Computed values

Task: estimate the r²SCAN result for Si: the Si(001) surface with 1 C, 2 O and 3 H added, structure f7376b.
Answer: relative energy (starting structure = 0) -0.36 eV

Q: What does PBEsol give for SiO2: α-quartz with 1 F, 1 N and 3 H added, in charge state −1, structure 103639?
A: The relative energy (starting structure = 0) is -0.03 eV.

Q: What does PBEsol give for HfO2: the (−111) surface of monoclinic HfO2 with 4 H added and 1 O removed, structure b67700?
A: The relative energy (starting structure = 0) is -1.53 eV.

Q: What does PBEsol give for Al2O3: α-Al2O3 with 1 C and 1 H added, and 1 Al and 2 O removed, in charge state +2, structure b57cae?
A: The relative energy (starting structure = 0) is -0.21 eV.

Task: estimate the PBEsol result for ZrO2: monoclinic ZrO2 with 1 C and 2 Y added, and 2 Zr removed, structure 1b822a.
Answer: relative energy (starting structure = 0) -0.62 eV

Q: What does PBEsol give for GaAs: GaAs with 2 N and 1 O added, and 1 As removed, in charge state +1, structure e61f5b?
A: The relative energy (starting structure = 0) is -0.39 eV.

Q: What does PBEsol give for GaN: GaN with 2 Mg, 1 O and 2 H added, and 2 Ga and 1 N removed, in charge state −1, structure c22b07?
A: The relative energy (starting structure = 0) is -2.24 eV.

Task: estimate the PBEsol result for MoS2: monolayer MoS2 with 1 Mo, 1 N and 2 O added, and 2 S removed, structure b62da7.
Answer: relative energy (starting structure = 0) 0.65 eV

Q: What does PBEsol give for SiC: 4H-SiC with 1 C and 2 N added, structure c4f340?
A: The relative energy (starting structure = 0) is -2.17 eV.

Q: What does PBEsol give for C: diamond with 1 B and 1 S added, and 4 C removed, structure 82bb21?
A: The relative energy (starting structure = 0) is -0.67 eV.

Q: What does PBEsol give for WS2: monolayer WS2 with 1 S and 3 H added, structure 7e7ae8?
A: The relative energy (starting structure = 0) is -2.67 eV.